DFT results

An In atom (neighbours O at 2.09, 2.17, 2.25, 2.26 and 2.50 Å; nearest metal Zn at 3.22 Å; 2.15 Å from the defect) with the most spin in its sphere at an O vacancy with one H 4.1 Å away (charge 0; as H on metal; the missing O was bonded to 2 In, 1 Ga and 1 Zn; the metals nearest to the vacant site are In at 1.9 Å, In at 2.1 Å, Zn at 2.2 Å, Ga at 3.3 Å and Ga at 3.4 Å) in amorphous form of InGaZnO4 was studied in r2SCAN (remark: a learned potential made the glass; it may ionize in a larger cell; this form is never the stable one in HSE06), where its spin-up minus spin-down s-electron count in the atomic PAW sphere equals 0.115 electrons, its α minus β p-electron population in the atom's PAW sphere equals 0.075 electrons and its net spin of d character in the atom's projector augmented-wave sphere equals 0.005 electrons.
An O atom (neighbours Zn at 1.86 Å (which has 3 O), In at 2.07 Å (5 O), In at 2.13 Å (5 O); 2.74 Å from the defect) at interstitial H (charge 0; as H on metal; nearest metals Zn at 1.8 Å, In at 2.2 Å, In at 2.8 Å, In at 3.0 Å and Zn at 3.1 Å) in a-In-Zn-O (cation ratio In:Zn = 5:1) was studied in LAK on r²SCAN geometries (remark: a learned potential made the glass; the structure isn't a minimum in HSE06; this form is never the stable one in HSE06), where its spin-up minus spin-down s-electron count in the atomic PAW sphere equals 0.001 electrons and its α minus β p-electron population in the atom's PAW sphere equals 0.047 electrons.
An In atom (neighbours O at 2.08, 2.10, 2.15, 2.15 and 2.18 Å; nearest metal Ga at 3.05 Å; 4.96 Å from the defect) at an O vacancy holding one H (charge 0; as H on metal; the missing O was bonded to 1 In, 1 Ga and 2 Zn; nearest metals Zn at 1.9 Å, Ga at 1.9 Å, Zn at 2.4 Å, In at 2.4 Å and Ga at 2.6 Å) in non-crystalline In–Ga–Zn oxide with [In]:[Ga]:[Zn] = 3:2:1 was studied in HSE06 on r²SCAN geometries (remark: a learned potential made the glass; this form is never the stable one in HSE06), where its spin-up minus spin-down s-electron count in the atomic PAW sphere equals 0.001 electrons, its α minus β p-electron population in the atom's PAW sphere equals 0.001 electrons and its net spin of d character in the atom's projector augmented-wave sphere equals 0.001 electrons.
A Ga atom (neighbours O at 1.81, 1.84, 1.84 and 1.88 Å; nearest metal Ga at 3.10 Å; 4.6 Å from the defect) at an O vacancy holding one H (charge 0; as H on metal; the missing O was bonded to 3 Ga; nearest metals Ga at 1.7 Å, Ga at 2.5 Å, Ga at 2.7 Å, Ga at 3.2 Å and Ga at 3.7 Å) in amorphous Ga2O3 was studied in HSE06 on r²SCAN geometries (remark: a learned potential made the glass; this form is never the stable one in HSE06), where its spin-up minus spin-down s-electron count in the atomic PAW sphere equals 0.003 electrons, its α minus β p-electron population in the atom's PAW sphere equals 0.003 electrons and its net spin of d character in the atom's projector augmented-wave sphere equals 0.001 electrons.
Within r2SCAN, a Ga atom (neighbours O at 1.84, 1.85, 1.86, 1.99 and 2.16 Å; nearest metal Zn at 2.98 Å; 4.64 Å from the defect) at an O vacancy (charge +1; the missing O was bonded to 3 Ga; nearest metals Ga at 1.6 Å, Ga at 2.1 Å, Ga at 2.2 Å, Ga at 3.1 Å and Zn at 3.3 Å) in amorphous Ga-Zn oxide (Ga:Zn = 2:1) (remark: a learned potential made the glass; this form is never the stable one in HSE06) is found to have a spin-up minus spin-down s-electron count in the atomic PAW sphere of 0.002 electrons, an α minus β p-electron population in the atom's PAW sphere of 0.002 electrons and a net spin of d character in the atom's projector augmented-wave sphere of 0.001 electrons.
Within r2SCAN, a Ga atom (neighbours O at 1.86, 1.91, 2.02 and 2.07 Å; nearest metal Ga at 2.82 Å; 1.81 Å from the defect) with the most spin in its sphere at an O vacancy with one H 3.3 Å away (charge 0; as H on metal; the missing O was bonded to 3 Ga; the metals nearest to the vacant site are Ga at 1.4 Å, Ga at 1.8 Å, Ga at 2.2 Å, Ga at 3.2 Å and Ga at 3.6 Å) in a-In-Ga-O (cation ratio In:Ga = 1:5) (remark: a learned potential made the glass; this form is never the stable one in HSE06) is found to have a spin-up minus spin-down s-electron count in the atomic PAW sphere of 0.092 electrons, an α minus β p-electron population in the atom's PAW sphere of 0.095 electrons and a net spin of d character in the atom's projector augmented-wave sphere of 0.013 electrons.
An In atom (neighbours O at 2.13, 2.14, 2.17, 2.25 and 2.30 Å; H at 1.94 Å; nearest metal In at 3.16 Å; 1.94 Å from the defect) at an O vacancy holding one H (charge 0; as H on metal; the missing O was bonded to 3 In; nearest metals In at 2.0 Å, In at 2.1 Å, Ga at 2.4 Å, In at 2.6 Å and Ga at 3.1 Å) in non-crystalline In–Ga–Zn oxide with [In]:[Ga]:[Zn] = 2:3:1 was studied in HSE06 on r²SCAN geometries (remark: a learned potential made the glass; it may ionize in a larger cell; this form is never the stable one in HSE06), where its spin-up minus spin-down s-electron count in the atomic PAW sphere equals 0.010 electrons, its α minus β p-electron population in the atom's PAW sphere equals 0.009 electrons and its net spin of d character in the atom's projector augmented-wave sphere equals 0.003 electrons.
An O atom (neighbours Ga at 1.93 Å (which has 4 O), Ga at 1.97 Å (4 O), In at 2.34 Å (5 O), In at 2.36 Å (6 O); 3.12 Å from the defect) at an O vacancy holding one H (charge 0; as H on metal; the missing O was bonded to 1 In, 1 Ga and 1 Zn; nearest metals Zn at 1.7 Å, Ga at 2.0 Å, In at 2.6 Å, Ga at 3.1 Å and Ga at 3.3 Å) in non-crystalline In–Ga–Zn oxide with [In]:[Ga]:[Zn] = 1:2:1 was studied in LAK on r²SCAN geometries (remark: a learned potential made the glass; it may ionize in a larger cell; this form is never the stable one in HSE06), where its spin-up minus spin-down s-electron count in the atomic PAW sphere equals 0.005 electrons and its α minus β p-electron population in the atom's PAW sphere equals 0.040 electrons.
An H atom (neighbours Zn at 1.64 Å (which has 3 O), In at 2.15 Å (4 O); nearest O at 2.78 and 2.79 Å) at an O vacancy holding one H (charge 0; as H on metal; the missing O was bonded to 2 In and 2 Zn; nearest metals In at 1.9 Å, Zn at 2.2 Å, In at 2.3 Å, Zn at 2.3 Å and In at 3.3 Å) in amorphous In-Ga-Zn oxide (In:Ga:Zn = 4:2:3) was studied in r2SCAN (remark: a learned potential made the glass; this form is never the stable one in HSE06), where its spin-up minus spin-down s-electron count in the atomic PAW sphere equals 0.028 electrons.
Within r2SCAN, an O atom (neighbours Ga at 1.91 Å (which has 3 O), Zn at 1.95 Å (4 O), In at 2.16 Å (6 O); 2.86 Å from the defect) at an O vacancy with one H 2.2 Å away (charge 0; as H on metal; the missing O was bonded to 2 In and 1 Ga; the metals nearest to the vacant site are In at 1.7 Å, Ga at 1.9 Å, In at 2.9 Å, Zn at 3.2 Å and In at 3.4 Å) in non-crystalline In–Ga–Zn oxide with [In]:[Ga]:[Zn] = 3:1:1 (remark: a learned potential made the glass; it may ionize in a larger cell; this form is never the stable one in HSE06) is found to have a spin-up minus spin-down s-electron count in the atomic PAW sphere of 0.011 electrons and an α minus β p-electron population in the atom's PAW sphere of 0.075 electrons.